Computed values

Calculations on Ti on Ge's site in Ge4SeS3 in P-1 (an ordered alloy, on the 2i site with 3 S neighbours at a mean 2.44 Å) with DD-RSH-CAM (remark: this charge state isn't settled) yield a d_min(Ti–S), q = +1 of 2.41 Å, a Ti displacement from the ideal lattice site, charge state +1 of 0.61 Å, a d_min(Ti–S), q = 0 of 2.53 Å, a Ti displacement from the ideal lattice site, charge state 0 of 0.60 Å, a d_min(Ti–S), q = -2 of 2.50 Å and a Ti displacement from the ideal lattice site, charge state -2 of 0.72 Å.